Simulation summary

[r2SCAN+rVV10] α-cristobalite SiO2 (101) with silanol number αOH = 4.9 nm⁻² (single silanols), O atom (in C10H12HfLaO3; bonded to H, Hf and La) of the adsorbed product of the step Hf-O-H* + LaCp3 → Hf-O-La(C5H5)2* + CpH (earlier: HfCl4 binds at O-H and loses Cl as HCl, then H2O replaces the grafted group's Cl with OH, releasing HCl (three times)), surface coverage 0.61 nm⁻² (remark: the product may have lower forms): d_O-H = 0.96 angstrom, d_O-Hf = 2.04 angstrom, d_O-La = 2.53 angstrom, height h above the top non-H atom of the adsorbate-free slab = 2.8 angstrom